| Compound | Symmetry | System | Method | Remark | Result |
|---|---|---|---|---|---|
| β-Si<sub>3</sub>N<sub>4</sub>(0001) with NH<sub>2</sub> at 6.0 × 10¹⁴ cm⁻² and NH at 6.0 × 10¹⁴ cm⁻² | - | reaction N-SiH2(NHtBu)* + N → N-SiH(NHtBu)* + NH (hydrogen abstraction by a radical; following N-H* + SiH2(NHtBu)2 → N-SiH2(NHtBu)* + tBuNH2; the grafted Si is bonded to one NH of the surface), in-plane supercell area of 1.50 nm² | HSE06-D3(BJ)//r2SCAN+rVV10 | not checked against measurements | activation barrier (from the adsorbed state) 0.47 eV; transition-state energy (relative to the separated reactants) 0.35 eV; reverse barrier (from the adsorbed products) 0.30 eV; overall barrier (largest rise from any state to a later one, desorption included) 0.47 eV |
| amorphous InGaZnO<sub>4</sub> surface with 6.9 OH groups per nm² | - | band of the bend of OH bonded to two Zn (mixed with the twist of SiH2 bonded to two O; torsion of OH bonded to Si; the higher in wavenumber of 2 such; one mode per cell) at the reacting site after the step O-SiH2(NEt2)* + H2O → O-SiH2(OH)* + HNEt2 (earlier: SiH2(NEt2)2 binds at O-H and loses NEt2 as HNEt2), in-plane cell area of 1.2 nm² | r2SCAN+rVV10 | such values missed their lab check in r2SCAN+rVV10; one small patch, and a learned potential made the glass; the product may have lower forms | harmonic wavenumber 798 cm-1; harmonic wavenumber with D in place of H 585 cm-1 |
| amorphous ternary oxide containing indium and gallium in a mole ratio of 2 to 1 | - | O atom (bonded to 2 In and 1 Ga at 1.83 to 2.12 Å), pristine, quenched model 6 | r2SCAN with semicore states | such values missed their lab check; a learned potential made the glass | quadrupole coupling C_Q of ¹⁷O 5.30 MHz |
| cerium-doped ZrO<sub>2</sub>, antipolar orthorhombic phase (Pbca), dopant concentration 12.5% of cation sites | - | in-plane cell vectors of the polar phase's (001) plane scaled by 0% biaxial strain, own orientation of lowest energy, one special quasi-random Zr<sub>28</sub>Ce<sub>4</sub>O<sub>64</sub> cell | r2SCAN+rVV10 | - | mean Bader charge of Ce 2.41 e; mean Bader charge of Zr 2.69 e; mean Bader charge of O -1.33 e |
| aqueous-phase scission of the silicon–oxygen bond in SiF<sub>3</sub>-OSi(OH)<sub>3</sub> (a molecular model for SiO<sub>2</sub>) by the OH⁻ ion | - | associative attack at 1 molar etchant, with 6 more water molecules included explicitly | ωB97M-V/SMD//B3LYP-D4 | this method missed its lab check; in ωB97M-V/SMD it lies below a neighboring minimum, so is no barrier from that side | Gibbs energy of the fourth transition state relative to the separated reactants (2 H transfers, 25 °C) -38.4 kJ/mol; Gibbs energy of the fifth transition state relative to the separated reactants (H transfer, 25 °C) -39.7 kJ/mol |
| single Zr atom on S-deficient freestanding monolayer 1T-ZrS<sub>2</sub>, with a closest pair of S atoms removed from the top and bottom surfaces | - | adatom binding site, substrate supercell of 46 atoms | HSE06+rVV10 on r2SCAN+rVV10 geometries | - | highest filled level relative to the vacuum (on the atom's side) -4.61 eV; lowest empty level relative to the vacuum (on the atom's side) -4.18 eV |
| substitutional C on an O site with added H near the amorphous Al<sub>2</sub>O<sub>3</sub>/amorphous InGaZnO<sub>4</sub> interface | - | 3.5 Å into the a-InGaZnO<sub>4</sub> from interface 2 | HISS | one site in one model; shallow levels aren't counted; the passivant doesn't stay bonded at the defect; includes a wider rearrangement of the stack | stable charge with the Fermi level at the VBM of amorphous InGaZnO4 7 e; stable charge with the Fermi level at the CBM of amorphous InGaZnO4 1 e |
| reaction Pt(CH3)3(Cp)* + O* → Pt(CH2)(CH3)2(Cp)* + OH* on Pt(111) | - | - | harmonic transition-state theory on r2SCAN+rVV10//rev-vdW-DF2 | the same calculation in rev-vdW-DF2 missed its lab check on barriers; an adsorbate's ring lies on the surface, and has nearly left its metal | log10 of the backward rate constant in s⁻¹ (300 °C, per site at unit coverages) -14.2 |
| wurtzite GaN | P63mc | interstitial Rh, charge 0, spin 1/2, about C1 symmetry, nucleus: Ga with 3 N at 1.87 to 2.23 Å and 1 Rh at 2.21 Å, 2.21 Å from the atom with the most spin | HSE06 | the isotropic part lacks core polarization | principal ⁶⁹Ga hyperfine value (smallest in size) 52.8 MHz; principal ⁶⁹Ga hyperfine value (middle in size) 57.2 MHz; principal ⁶⁹Ga hyperfine value (largest in size) 68.7 MHz |
| Cr impurity at the coincidence interface of (111)-oriented Cu and (0001)-oriented Ru | - | interfacial solute density of one atom per 0.72 nm², 13:12 surface cells in coincidence at 16.1°, ruthenium layer strained by -2.7% and -2.7% | RPBE | the same calculation in r2SCAN missed its lab check; an idealized interface, with no sites tried inside the Ru; the conductor would break within itself first | Rice-Wang change in the work of separation per solute atom (negative if embrittling) (solute on the Cu fracture surface) 0.41 eV |
| gaseous NMe2 | - | name: dimethylaminyl radical | G0W0@ωB97X-D3(BJ)//ωB97X-D3(BJ) | not checked against measurements | binding energy of occupied level 1 (counted from the highest, with levels of like energy grouped) 9.9 eV; binding energy of occupied level 2 (counted from the highest, with levels of like energy grouped) 10.6 eV; binding energy of occupied level 3 (counted from the highest, with levels of like energy grouped) 13.5 eV; binding energy of occupied level 4 (counted from the highest, with levels of like energy grouped) 14.0 eV; binding energy of occupied level 5 (counted from the highest, with levels of like energy grouped) 14.3 eV; binding energy of occupied level 6 (counted from the highest, with levels of like energy grouped) 15.3 eV |
| gas-phase dissociation SiCpH2⁻ → SiCpH + H⁻ | - | - | ωB97M-V//ωB97X-D3(BJ) | not checked against measurements | dissociation energy at 0 K 2.95 eV |
| monoclinic hafnium dioxide | - | oxygen–hafnium divacancy (V<sub>O</sub>–V<sub>Hf</sub>), O site type: 3 × Hf at mean 2.08 Å, spin polarization 0 μB at q = -2 and 1 μB at q = -3, metastable minimum used for q = -2 | HISS | this method missed its lab check | transition level above valence band (-2/-3) 5.61 eV; transition level below conduction band (-2/-3) 0.96 eV |
| the aqueous equilibrium [Cd(C2H8N2)(H2O)4]²⁺ + C2H8N2 ⇌ [Cd(C2H8N2)2(H2O)2]²⁺ + 2 H2O | - | ligand, in any protonation state: ethylenediamine | r2SCAN-D4/SMD//B3LYP-D4 with 12 explicit outer waters | the same calculation in ωB97M-V/SMD missed its lab check; the method's mean absolute error on like measurements is 2.9 log units; a structure keeps a stray imaginary mode | log10 of the binding constant at 25 °C 6.9 |
| decomposition of surface-bound SiF<sub>2</sub>N(CH<sub>3</sub>)<sub>2</sub> to surface-bound SiFN(CH<sub>3</sub>)<sub>2</sub> and F on Si-terminated ZrSi<sub>2</sub>(021) (c < a < b) | - | - | rev-vdW-DF2 | - | Si-F distance in the transition state (breaking bond) 2.48 Å; magnitude of the transition state's imaginary frequency (rigid slab) 146 cm-1; net Bader charge on the adsorbate in the transition state -0.76 e; zero-point correction to the forward barrier -0.04 eV |
| otherwise clean Si(001)-2×1, with its top layer of Ge | - | band of the antisymmetric Si-H stretch of SiH2 bonded to two Ge (one mode per cell) at the reacting site before the step SiH2* → SiH* + H* (bridging neighbouring atoms of two dimers in one row (Ge and Ge)), 2.4 nm² cell | r2SCAN+rVV10 | - | harmonic wavenumber 2180 cm-1; anharmonic wavenumber (Morse estimate) 2100 cm-1; harmonic wavenumber with D in place of H 1576 cm-1 |
| tetragonal PbTiO3 | P4mm | K on Pb's site | HSE06 | not checked against measurements | highest stable charge 0.00 e; lowest stable charge -1 e |
| amorphous ZrO<sub>2</sub>/amorphous Al<sub>2</sub>O<sub>3</sub> heterostructure | - | O atom (bonded to 2 Al at 1.79 to 1.98 Å and 1 Zr at 2.04 Å; 4.8 Å from the defect's centre; 0.2 Å into the amorphous Al2O3 from the interface) at an O vacancy (charge 0; 0.9 Å into the amorphous Al2O3 from the interface) in a stack | PBEsol ΔSCF on HSE06 geometries | atoms' shifts narrowly missed their lab check; one small model of the interface; includes a wider rearrangement of the stack | core-level O 1s binding-energy shift (relative to the same atom without the defect) 0.13 eV; initial-state part of the O 1s shift (relative to the same atom without the defect) 0.15 eV; final-state (screening) part of the O 1s shift (relative to the same atom without the defect) -0.02 eV |
| adlayer of RuCp on Al/Ru-terminated RuAl(110) | - | in-plane cell area 1.01 nm² | rev-vdW-DF2 | - | work function (1.0 per nm²) 4.21 eV; mean Bader charge per adsorbate (1.0 per nm²) -0.37 e; work function (2.0 per nm²) 3.99 eV; mean Bader charge per adsorbate (2.0 per nm²) -0.43 e; work function (3.0 per nm²) 3.91 eV; mean Bader charge per adsorbate (3.0 per nm²) -0.46 e |
| BN (boron nitride) | F-43m, #216 | C-on-N substitution (C<sub>N</sub>), total magnetic moment 1 μB for q = 0 and 0 μB for q = -1 | DD-r2SCAN | - | mass-weighted displacement ΔQ between the charge states (0/-1) 0.65 amu^½ Å; largest displacement of an atom between the charge states (0/-1) 0.12 Å |
| Bi<sub>3</sub>SbTe<sub>6</sub> | R-3m, #166 | interstitial W atom (W<sub>i</sub>), ordered alloy, under the most favorable growth conditions for the defect, Δμ_W = 0 eV relative to the elemental phase | r2SCAN+rVV10 with HSE06 band edges | a lower state may be missing; the defect may not keep this charge in a larger cell; not checked against measurements | formation energy with Fermi level at valence band top (charge -1) 4.26 eV; formation energy with Fermi level at valence band top (charge -2) 5.16 eV |
| reactant complex of the gas-phase reaction MoCp2 + Si(OH)(CH3)(OSiH3)2 → MoH(OSi(CH3)(OSiH3)2)Cp2 | - | triplet; second reactant: a molecular model of a silanol beside a methyl; surface modeled: a low-k organosilicate | ωB97X-D3(BJ) | - | H-O distance (bond that the reaction breaks) 0.97 Å; H-O Mayer bond order (bond that the reaction breaks) 0.87; Mo-H distance (bond that the reaction forms) 2.69 Å; Mo-H Mayer bond order (bond that the reaction forms) 0.05; Mo-O distance (bond that the reaction forms) 3.63 Å; Mo-O Mayer bond order (bond that the reaction forms) 0.00 |
| first intermediate in the aqueous cleavage of the Ge-O bond of Ge(OH)3-OSiH3 (a cluster model of SiGe's oxide) by oxalic acid | - | 3 further explicit waters, etchant at 1 mol/L, associative path; at this point: adduct | ωB97M-V/SMD//B3LYP-D4 | - | Ge-O Wiberg bond order (bond to the leaving group) 0.65; intrinsic atomic orbital charge on the central Ge 1.75 e; intrinsic atomic orbital charge on the leaving O -1.00 e |
| amorphous-phase Ga<sub>2</sub>O<sub>3</sub> | - | O atom (bonded to 3 Ga; 3.77 Å from the defect) at an O vacancy holding one H (charge -1; as H on metal; the missing O was bonded to 3 Ga; nearest metals Ga at 1.9 Å, Ga at 2.0 Å, Ga at 2.2 Å, Ga at 3.0 Å and Ga at 3.2 Å) | r2SCAN | such values missed their lab check; a learned potential made the glass; metals trap two of the electrons | quadrupole coupling C_Q of ¹⁷O 3.87 MHz; field-gradient asymmetry η 0.79 |